Simulation summary

HSE06 run on carbon (space group Fd-3m), interstitial B (B_{i}), net spin 1 μB at charge 0 and 0 μB at charge -1 (remark: the same atoms are lower as another defect; may be a broken-symmetry spin state; it has rearranged away from the named sites) finished: transition level above valence band (0/-1) = 3.06 eV, transition level below conduction band (0/-1) = 2.23 eV